DFT results

Meep, on r2SCAN with the gap of HSE06 gives monoclinic Mn2VO5 (space group C2/c) (gap: HSE06, wavelength: 193, period: 100, width: 30, height: 300) a transmittance of the wire-grid polariser at a wavelength of 193 nm of 9 %.